Relaxed structures from a DFT study of CO adsorbed on Mo(321) precovered with 18.9 O per nm²

They can include metastable forms and reference structures, such as a clean host or a free molecule. Learned potentials proposed many of the starting structures, and made any amorphous part.

A slab (CMo66O22), relaxed in rev-vdW-DF2 with the first 30 atoms held:
89
Lattice="9.9571 0 0 -1.9914 11.1768 0 0 0 25" pbc="T T F"
Mo 0 0 6
Mo 7.966 1.863 6
Mo 5.974 3.726 6
Mo 3.983 5.588 6
Mo 1.991 7.451 6
Mo 0 9.314 6
Mo 2.987 0.532 6.841
Mo 0.996 2.395 6.841
Mo 8.961 4.258 6.841
Mo 6.97 6.121 6.841
Mo 4.978 7.983 6.841
Mo 2.987 9.846 6.841
Mo 5.974 1.065 7.683
Mo 3.983 2.927 7.683
Mo 1.991 4.79 7.683
Mo 0 6.653 7.683
Mo 7.966 8.516 7.683
Mo 5.974 10.379 7.683
Mo 8.961 1.597 8.525
Mo 6.97 3.46 8.525
Mo 4.978 5.322 8.525
Mo 2.987 7.185 8.525
Mo 0.996 9.048 8.525
Mo -0.996 10.911 8.525
Mo 3.983 0.266 9.366
Mo 1.991 2.129 9.366
Mo 0 3.992 9.366
Mo 7.966 5.854 9.366
Mo 5.974 7.717 9.366
Mo 3.983 9.58 9.366
Mo 6.971 0.801 10.198
Mo 4.984 2.67 10.181
Mo 2.98 4.534 10.162
Mo 0.965 6.4 10.186
Mo -1 8.256 10.219
Mo 6.974 10.12 10.217
Mo 5.981 5.043 11.048
Mo 3.971 6.92 11.04
Mo 1.974 8.787 11.05
Mo -0.008 1.319 11.072
Mo 7.973 3.195 11.072
Mo -0.029 10.642 11.082
Mo 6.967 7.401 11.845
Mo 4.963 9.265 11.794
Mo 4.922 0.024 11.885
Mo 2.959 1.906 11.885
Mo 0.983 3.768 11.881
Mo -0.945 5.56 11.981
Mo 3.979 4.286 12.706
Mo 2.101 6.199 12.685
Mo 8.048 0.535 12.751
Mo 5.943 2.342 12.752
Mo 0.099 8.003 12.761
Mo 8.044 9.784 12.865
Mo 1.014 1.313 13.604
Mo 8.81 2.917 13.617
Mo 6.831 4.858 13.645
Mo 2.969 8.728 13.628
Mo 1.037 10.649 13.605
Mo 4.954 6.866 13.663
O 4.706 10.173 13.661
O 6.642 8.218 13.764
O 8.596 6.016 13.992
O 1.532 7.492 14.143
O 5.241 3.617 14.194
O 3.359 5.536 14.182
O 7.136 1.568 14.276
O -0.913 8.697 14.424
O 7.03 10.771 14.408
Mo 1.699 3.999 14.516
Mo 3.659 2.102 14.569
Mo 5.508 0.403 14.813
O 2.319 0.707 15.045
O 0.332 2.636 15.015
O 6.281 6.167 15.108
O 4.405 8.232 15.108
O 2.346 10.029 15.08
O 7.917 3.937 15.187
Mo 7.886 7.37 15.382
Mo 5.718 9.659 15.427
O 0.893 5.359 15.623
O 2.896 3.348 15.824
Mo -0.906 5.29 15.982
O 4.876 1.552 16.069
O 6.896 8.738 16.421
O 4.865 10.804 16.425
O 8.364 6.707 17.094
C -0.662 4.382 17.855
O -0.541 3.884 18.872

A slab (CMo66O22), relaxed in rev-vdW-DF2 with the first 30 atoms held:
89
Lattice="9.9571 0 0 -1.9914 11.1768 0 0 0 25" pbc="T T F"
Mo 0 0 6
Mo 7.966 1.863 6
Mo 5.974 3.726 6
Mo 3.983 5.588 6
Mo 1.991 7.451 6
Mo 0 9.314 6
Mo 2.987 0.532 6.841
Mo 0.996 2.395 6.841
Mo 8.961 4.258 6.841
Mo 6.97 6.121 6.841
Mo 4.978 7.983 6.841
Mo 2.987 9.846 6.841
Mo 5.974 1.065 7.683
Mo 3.983 2.927 7.683
Mo 1.991 4.79 7.683
Mo 0 6.653 7.683
Mo 7.966 8.516 7.683
Mo 5.974 10.379 7.683
Mo 8.961 1.597 8.525
Mo 6.97 3.46 8.525
Mo 4.978 5.322 8.525
Mo 2.987 7.185 8.525
Mo 0.996 9.048 8.525
Mo -0.996 10.911 8.525
Mo 3.983 0.266 9.366
Mo 1.991 2.129 9.366
Mo 0 3.992 9.366
Mo 7.966 5.854 9.366
Mo 5.974 7.717 9.366
Mo 3.983 9.58 9.366
Mo 6.979 0.776 10.194
Mo 4.977 2.658 10.163
Mo 2.964 4.534 10.182
Mo 0.971 6.378 10.196
Mo -1.01 8.226 10.213
Mo 6.964 10.082 10.218
Mo 5.953 5.05 11.023
Mo 3.98 6.938 11.049
Mo -0.021 10.652 11.048
Mo 0.011 1.349 11.057
Mo 7.977 3.204 11.071
Mo 1.999 8.804 11.05
Mo 4.992 0.002 11.883
Mo 2.995 1.865 11.862
Mo 0.968 3.712 11.964
Mo 8.948 5.573 11.969
Mo 6.967 7.394 11.98
Mo 4.983 9.346 12.045
Mo 8.059 0.547 12.726
Mo 6.014 2.365 12.693
Mo 3.933 4.244 12.729
Mo 2.078 6.181 12.745
Mo 0.15 8.09 12.688
Mo 8.045 9.889 12.753
O 6.086 8.405 13.543
Mo 0.981 1.356 13.634
O -0.029 4.674 13.624
Mo 6.602 4.854 13.622
O 7.942 6.435 13.6
Mo 4.751 6.812 13.645
Mo 0.971 10.567 13.638
Mo 8.657 3.091 13.73
Mo 2.878 8.771 13.664
O -0.554 9.288 14.139
O 7.451 11.171 14.139
O 7.256 1.647 14.25
O 5.196 3.474 14.204
O 3.317 5.445 14.256
O 1.374 7.437 14.337
Mo 3.749 1.945 14.377
Mo 5.809 0.093 14.504
Mo 1.849 3.852 14.694
O 2.34 0.661 15.031
O 0.286 2.619 15.039
O 5.907 6.039 15.122
O 2.334 10.005 15.101
O 7.856 4.346 15.159
Mo 0.437 6.036 15.229
O 4.034 7.927 15.205
Mo 7.916 6.326 15.702
O 3.102 3.073 15.821
O 5.294 10.386 15.755
O 7.283 8.123 16.065
Mo 5.504 8.674 16.159
C 5.311 1.07 16.268
O 1.321 4.859 16.329
O -0.697 6.239 16.889
O 5.221 1.465 17.343
O 5.093 8.526 17.79

A slab (CMo66O22), relaxed in rev-vdW-DF2 with the first 30 atoms held:
89
Lattice="9.9571 0 0 -1.9914 11.1768 0 0 0 25" pbc="T T F"
Mo 0 0 6
Mo 7.966 1.863 6
Mo 5.974 3.726 6
Mo 3.983 5.588 6
Mo 1.991 7.451 6
Mo 0 9.314 6
Mo 2.987 0.532 6.841
Mo 0.996 2.395 6.841
Mo 8.961 4.258 6.841
Mo 6.97 6.121 6.841
Mo 4.978 7.983 6.841
Mo 2.987 9.846 6.841
Mo 5.974 1.065 7.683
Mo 3.983 2.927 7.683
Mo 1.991 4.79 7.683
Mo 0 6.653 7.683
Mo 7.966 8.516 7.683
Mo 5.974 10.379 7.683
Mo 8.961 1.597 8.525
Mo 6.97 3.46 8.525
Mo 4.978 5.322 8.525
Mo 2.987 7.185 8.525
Mo 0.996 9.048 8.525
Mo -0.996 10.911 8.525
Mo 3.983 0.266 9.366
Mo 1.991 2.129 9.366
Mo 0 3.992 9.366
Mo 7.966 5.854 9.366
Mo 5.974 7.717 9.366
Mo 3.983 9.58 9.366
Mo 6.967 0.779 10.215
Mo 4.967 2.652 10.184
Mo 2.977 4.535 10.179
Mo 0.986 6.418 10.193
Mo -1.012 8.259 10.223
Mo 6.969 10.104 10.236
Mo -0.021 1.339 11.05
Mo 3.969 6.91 11.049
Mo 7.943 3.2 11.056
Mo 5.959 5.039 11.056
Mo 2.005 8.792 11.057
Mo -0.014 10.658 11.059
Mo 6.949 7.368 11.847
Mo 4.933 0.012 11.922
Mo 2.966 1.891 11.893
Mo 0.975 3.756 11.883
Mo -0.971 5.549 11.874
Mo 4.99 9.214 11.902
Mo 8.04 0.586 12.736
Mo 5.958 2.362 12.766
Mo 3.963 4.263 12.752
Mo 1.984 6.133 12.768
Mo 0.134 8.104 12.754
Mo 8.089 9.938 12.803
O 8.056 6.445 13.512
O 6.218 8.354 13.49
Mo 0.991 1.239 13.603
Mo 8.951 3.144 13.592
Mo 6.719 4.87 13.641
Mo 1.037 10.673 13.631
Mo 4.783 6.823 13.686
Mo 2.818 8.675 13.712
O 4.457 10.15 13.662
O 7.103 1.582 14.292
O 5.245 3.596 14.264
O 3.292 5.488 14.251
O 1.323 7.344 14.301
O -1.137 8.782 14.306
O 6.902 10.769 14.34
Mo 1.707 3.874 14.594
Mo -0.106 5.721 14.605
Mo 3.647 2.118 14.672
Mo 5.497 0.442 14.894
O 0.326 2.51 15.017
O 8.312 4.437 14.955
O 2.3 0.707 15.069
O 6.205 6.249 15.096
O 4.254 8.191 15.14
O 2.282 10.043 15.118
Mo 7.756 7.475 15.319
Mo 5.526 9.715 15.391
O 1.019 5.064 15.944
O 2.927 3.292 15.972
O 4.829 1.537 16.181
O -0.969 6.743 16.308
O 6.823 8.73 16.303
O 4.808 10.823 16.524
C 0.088 9.818 17.372
O 0.792 10.27 18.137

A slab (Mo66O21), relaxed in rev-vdW-DF2 with the first 30 atoms held:
87
Lattice="9.9571 0 0 -1.9914 11.1768 0 0 0 25" pbc="T T F"
Mo 0 0 6
Mo 7.966 1.863 6
Mo 5.974 3.726 6
Mo 3.983 5.588 6
Mo 1.991 7.451 6
Mo 0 9.314 6
Mo 2.987 0.532 6.841
Mo 0.996 2.395 6.841
Mo 8.961 4.258 6.841
Mo 6.97 6.121 6.841
Mo 4.978 7.983 6.841
Mo 2.987 9.846 6.841
Mo 5.974 1.065 7.683
Mo 3.983 2.927 7.683
Mo 1.991 4.79 7.683
Mo 0 6.653 7.683
Mo 7.966 8.516 7.683
Mo 5.974 10.379 7.683
Mo 8.961 1.597 8.525
Mo 6.97 3.46 8.525
Mo 4.978 5.322 8.525
Mo 2.987 7.185 8.525
Mo 0.996 9.048 8.525
Mo -0.996 10.911 8.525
Mo 3.983 0.266 9.366
Mo 1.991 2.129 9.366
Mo 0 3.992 9.366
Mo 7.966 5.854 9.366
Mo 5.974 7.717 9.366
Mo 3.983 9.58 9.366
Mo 6.97 0.801 10.2
Mo 4.984 2.669 10.182
Mo 2.979 4.535 10.162
Mo 0.966 6.399 10.185
Mo -1.001 8.259 10.217
Mo 6.973 10.119 10.218
Mo 5.979 5.043 11.047
Mo 3.973 6.921 11.04
Mo -0.009 1.319 11.071
Mo 7.973 3.191 11.073
Mo 1.974 8.786 11.051
Mo -0.028 10.643 11.079
Mo 6.973 7.397 11.85
Mo 4.961 9.266 11.798
Mo 4.923 0.023 11.883
Mo 2.959 1.906 11.886
Mo 0.988 3.769 11.886
Mo -0.941 5.556 11.966
Mo 3.979 4.284 12.709
Mo 2.098 6.201 12.686
Mo 8.044 0.531 12.758
Mo 5.939 2.343 12.755
Mo 0.1 8.009 12.755
Mo 8.04 9.794 12.866
Mo 1.014 1.312 13.597
Mo 8.805 2.914 13.617
Mo 6.825 4.861 13.639
Mo 2.966 8.732 13.629
Mo 1.037 10.654 13.605
Mo 4.955 6.868 13.665
O 4.701 10.172 13.667
O 6.648 8.224 13.765
O 8.592 6.013 13.984
O 1.524 7.492 14.143
O 5.244 3.625 14.197
O 3.359 5.537 14.181
O 7.137 1.576 14.281
O -0.911 8.715 14.417
O 7.017 10.762 14.422
Mo 1.701 4 14.51
Mo 3.643 2.117 14.587
Mo 5.503 0.413 14.813
O 2.315 0.713 15.046
O 0.339 2.636 15.001
O 6.295 6.181 15.098
O 4.404 8.233 15.115
O 2.342 10.036 15.078
O 7.943 3.949 15.203
Mo 7.88 7.415 15.386
Mo 5.709 9.657 15.442
O 0.898 5.351 15.709
O 2.903 3.373 15.837
Mo -0.911 5.371 15.876
O 4.869 1.555 16.073
O 4.849 10.806 16.428
O 6.886 8.746 16.457
O 8.416 6.608 17.097
